Computed values

Task: estimate the r2SCAN+rVV10 result for a statistically disordered mixed crystal of AlSb₁₋ₓAsₓ (x = 0.509) [No. 216].
Answer: E_f -0.4 eV/atom

Task: estimate the r2SCAN+rVV10 result for RhBi3 [Cmcm].
Answer: E_f -0.1 eV/atom

Task: estimate the r2SCAN+rVV10 result for CaIn₂I₄ [No. 12].
Answer: E_f -1.1 eV/atom

Task: estimate the r²SCAN result for a statistically disordered mixed crystal of Ni₁₋ₓCuₓ (x = 0.508) [No. 225].
Answer: E_f 0.0 eV/atom